Computed values

Compound	Symmetry	Case	Method	Result
AlC<sub>2</sub>HfNb<sub>2</sub>	P6<sub>3</sub>/mmc, #194	chromium at the niobium position (Cr<sub>Nb</sub>), 25% Cr doping	PBEsol	density of states within about 0.4 eV of the Fermi level 0.425 states/eV per atom; spin polarisation near the Fermi level 16.41 %; net spin moment of the cell 1.157 μB; largest spin moment on one atom 1.123 μB
AuInPd<sub>5</sub>Sb	Amm2, #38	-	MS1	formation energy -0.4 eV/atom